DFT results

Formula; Space group; Functional; Average volume per atom [Å^3/atom]
Ga4BAs5; I-4m2; BLYP+D3(BJ); 21